Computed values

compound & symmetry & case & theory & remark & γ$_{surf}$ [J/m2] & measured \\
\hline
NiCu3 & Pmmm & (110) surface, 8.3 Å film & EAM (force field) & - & 2.2 & - \\
lithium nitride hydride & I4$_1$/a, No. 88 & (001) facet, 7.4 Å thick & SevenNet-0 (machine-learned potential) & - & 0.7 & - \\
CuPt-ordered InAlP$_2$ & R3m, No. 160 & (11$\bar{2}$0) facet, 8.0 Å thick & rSCAN & doubtful: it includes the strain energy of another functional's geometry & 0.8 & - \\
ScMnNi$_2$P$_2$ & Pmc2$_1$, No. 26 & (010) facet, 13.7 Å thick & DFT-PBE & doubtful: it includes the strain energy of another functional's geometry & 1.8 & - \\
WGeSi & Cmmm, No. 65 & (010) facet, 4.0 Å thick & PET-MAD-S 1.6 (machine-learned potential) & - & 1.6 & - \\
Mg$_2$SSe & P3m1, No. 156 & (11$\bar{2}$0) facet, 10.4 Å thick & PET-OMat-S (machine-learned potential) & - & 0.4 & - \\
bismuth phosphate & Cmcm, No. 63 & (001) facet, 7.2 Å thick & DFT (r2SCAN) & - & 0.4 & - \\
PdAg$_2$ZnAl$_4$ & Amm2, No. 38 & (010) facet, 7.4 Å thick & DFT-PBEsol & - & 1.1 & - \\
Ga2AlP3 & Imm2 & (100) surface, 7.7 Å film & SCAN & doubtful: it includes the strain energy of another functional's geometry & 1.0 & - \\
TaWN$_2$ & P$\bar{6}$m2, No. 187 & (11$\bar{2}$0) facet, 4.4 Å thick & DFT (r2SCAN) & doubtful: it includes the strain energy of another functional's geometry & 2.7 & - \\
fcc palladium & - & (001) facet, 13.7 Å thick & DFT-PBE & doubtful: it includes the strain energy of another functional's geometry & 1.7 & Pd (fcc, Fm-3m): mean surface energy 2.1 J/m² \\
M-type yttrium tantalate & - & (010) facet, 5.5 Å thick & revTPSS & doubtful: it includes the strain energy of another functional's geometry & 1.4 & - \\
Pb$_3$SeTe$_2$ & P$\bar{3}$m1, No. 164 & (10$\bar{1}$0) facet, 7.8 Å thick & DFT-PBEsol & - & 0.4 & - \\